crystal	theory	nitrogen-boron distance in the activated complex (bond being broken) [Å]	imaginary frequency of the transition state (magnitude, rigid slab) [cm⁻¹]	Bader charge on the adsorbate in the transition state (net) [e]	ZPE(TS) − ZPE(reactant state) [eV]
BNB* → BN* + B* on Ru(0001)	rev-vdW-DF2	2.85	132	-0.40	-0.04